Calculated properties

## WGe2 [I4/mmm], uniaxial [110] strain of -0.5%
v2-sregTM results
density of states within about 0.2 eV of the Fermi level: 0.245 states/eV per atom
mean Fermi velocity: 4.485 10⁵ m/s